When SrMgZnGa2 (I-4m2) is calculated with r2SCAN, the lattice parameter a is 4.408 Å, the unit-cell parameter c is 11.27 Å, the ρ_calc is 4.807 g/cm3, the average nearest-neighbor distance is 2.763 Å and the separation of the closest pair of atoms is 2.531 Å.
When a Ga3AlAs3Sb(11-20) slab (R3m, no. 160) (6.1 Å film) is calculated with HSE06, the calculated minimum direct energy gap is 0.911 eV.
When AgAu3Hg4Se2S2 (P1, no. 1) is calculated with PBEsol (remark: doubtful), the lattice constant b is 7.096 Å and the unit-cell parameter c is 7.226 Å.
When a neutral copper-on-bismuth antisite in BaCuBiTe3 (P-1, no. 2) (36-atom cell) is calculated with DSH, the calculated largest gap near EF is 1.401 eV and the calculated E_gap (HOMO-LUMO) is 0.000 eV.
We ran optPBE-vdW on Ba2RuO2Se2 (C2/m, no. 12) and found that its highest spin magnetic moment among all atomic sites is 1.397 μB.
When a HgZn4S3Te2(11-20) slab (R3m, no. 160) (8.1 Å film) is calculated with HSE06, the calculated minimum direct energy gap is 2.349 eV.
When a CoNi3Cu2(100) slab (Pmn2_1, no. 31) (6.2 Å film) is calculated with r2SCAN, the density of electronic states g(E) within roughly 0.2 eV on either side of the Fermi level is 0.768 states/eV per atom, the near-EF spin polarization is -66.21 % and the highest spin magnetic moment among all atomic sites is 2.147 μB.
We ran r2SCAN+SOC on Mo substituting for Al in AlB2 (P6/mmm) (1 in 24) (remark: doubtful) and found that its density of electronic states g(E) within roughly 0.4 eV on either side of the Fermi level is 0.126 states/eV per atom.